{"formula": "amorphous InGaZnO4", "case": "O atom (bonded to 1 In, 1 Ga and 2 Zn; 2.34 Å from the defect) at interstitial H (charge -1; as H on metal; nearest metals Zn at 1.6 Å, Zn at 1.8 Å, Ga at 2.6 Å, Zn at 2.7 Å and In at 3.2 Å)", "xc": "LAK on r²SCAN geometries", "remark": "such values missed their lab check; a learned potential made the glass; usually not the lowest form at this charge", "C_Q(¹⁷O) [MHz]": -2.90}